Calculated properties

Crystal	Space group	Case	Method	Result
orthorhombic ordered PbTe$_{0.5}$Se$_{0.5}$	Pmma, #51	-	GGA-PBEsol	ΔH$_{mix}$ relative to PbTe (Cmcm) and PbSe (Cmcm) 32.66 meV per atom
hexagonal Pd$_{6}$BaSi$_{4}$	P$\bar{6}$m2, #187	As on the Si site (8-fold site), 1/12 substitution	BEEF-vdW	DOS within ~0.4 eV of E$_{F}$ 0.442 states/eV per atom